We ran HSE on Sn_Hf-N_i in baddeleyite-type hafnium oxide (in its lowest form at each charge) (remark: not checked against measurements) and found that its relaxation volume for q = -1, E_F at the VBM is 3.3 Å^3, its Ω_rel for q = -1 with E_F at the conduction-band minimum is 3.3 Å^3, its dΔE_f/dε for (001) in-plane biaxial strain (positive in tension), q = -1, ε_F = 0 at the VBM is -151 meV/% and its strain derivative of the defect formation energy under uniaxial tension along [100], charge state -1, Fermi level at the VBM is -37 meV/%.